With B3LYP-D4/C-PCM, we obtain for the first transition state in the aqueous cleavage of the B-N bond of B(NH2)2-NHB(NH2)2 (a cluster model of boron nitride) by acid hydrolysis with H3O⁺ (3 further explicit waters, etchant at 1 mol/L, associative path; at this point: B-O forms) a B-N distance (bond to the leaving group) of 1.450 Å, a magnitude of the imaginary frequency of 215 cm-1, a B-O distance (forming bond) of 1.944 Å and an angle between the forming bond and the bond to the leaving group of 100 degrees.